First-principles data

| formula | symmetry | theory | average ε_∞ | orientationally averaged refractive index in the long-wavelength limit |
|---|---|---|---|---|
| Zn₃MgS₂Te₂ | #5 | PBEsol | 7.003 | 2.646 |